First-principles data

2L MoS2 (3R, AbA/BcB), with +1% biaxial strain applied, stacking notation starts at the bottom, capitals mark anions; rev-vdW-DF2 with spin-orbit coupling (remark: not checked against measurements); valence band maximum relative to the vacuum above (at Γ): -5.669 eV; share of the valence band maximum on layer 1 from the bottom: 46 %; share of the valence band maximum on layer 2 from the bottom: 54 %; conduction band minimum relative to the vacuum above (at K): -4.640 eV; share of the conduction band minimum on layer 1 from the bottom: 100 %; share of the conduction band minimum on layer 2 from the bottom: 0.00 %
2L WSe2 (3R, AbA/BcB), vertical pressure P_z = 2 GPa, site labels in bottom-up order, uppercase anions; rev-vdW-DF2 with spin-orbit coupling (remark: not checked against measurements); valence band maximum relative to the vacuum above (at Γ): -5.080 eV; share of the valence band maximum on layer 1 from the bottom: 46 %; share of the valence band maximum on layer 2 from the bottom: 54 %; conduction band minimum relative to the vacuum above (at 0.56 of the way from Γ to K): -4.031 eV; share of the conduction band minimum on layer 1 from the bottom: 63 %; share of the conduction band minimum on layer 2 from the bottom: 37 %
5-layer stack of WS2 in AbA BcB CaC BcB CbC stacking, stacking written from the bottom layer up, anion sites capitalized; rev-vdW-DF2 with spin-orbit coupling (remark: not checked against measurements); valence band maximum relative to the vacuum above (at Γ): -5.329 eV; share of the valence band maximum on layer 1 from the bottom: 4 %; share of the valence band maximum on layer 2 from the bottom: 24 %; share of the valence band maximum on layer 3 from the bottom: 44 %; share of the valence band maximum on layer 4 from the bottom: 24 %; share of the valence band maximum on layer 5 from the bottom: 4 %
R-type H-MoTe2 homobilayer with AbA BcB registry, vertical pressure P_z = 8 GPa, site labels in bottom-up order, uppercase anions; rev-vdW-DF2 (remark: not checked against measurements); valence band maximum relative to the vacuum above: -4.419 eV; conduction band minimum relative to the vacuum above: -4.187 eV